Simulation summary

When KGd2CuSe4 in Cmcm, No. 63 is calculated with r²SCAN+rVV10, the total magnetic moment per atom is 0.00 μB per atom. When Nb3Mn in Immm is calculated with r2SCAN meta-GGA, the total magnetic moment per atom is 0.00 μB per atom. When Ca3V10O25 in P1 is calculated with r²SCAN+U, the total magnetic moment per atom is 0.16 μB per atom. We ran r²SCAN+U on Rb3PbMn2F9 in P-3m1, No. 164 and found that its total magnetic moment per atom is 0.00 μB per atom. We ran r²SCAN+U+rVV10 on KMnAsCl6 in P312, No. 149 and found that its total magnetic moment per atom is 0.00 μB per atom. We ran r²SCAN+U+rVV10 on RbCoSeCl6 in P1, No. 1 and found that its total magnetic moment per atom is 0.00 μB per atom. We ran r²SCAN+rVV10 on RbLiPaS3 in Cmcm, No. 63 and found that its total magnetic moment per atom is 0.00 μB per atom. We ran r2SCAN meta-GGA on La3RhZn in Fmmm and found that its total magnetic moment per atom is 0.04 μB per atom. When Sc2Fe2CP2 in C2/m, No. 12 is calculated with r2SCAN meta-GGA, the total magnetic moment per atom is 0.00 μB per atom. We ran r2SCAN meta-GGA on Fe5Sb4 in Imm2 and found that its total magnetic moment per atom is 1.32 μB per atom. We ran r2SCAN meta-GGA on VZn in P21/m and found that its total magnetic moment per atom is 0.00 μB per atom. We ran r2SCAN meta-GGA on LiAgZnF6 in P42nm, No. 102 and found that its total magnetic moment per atom is 0.00 μB per atom.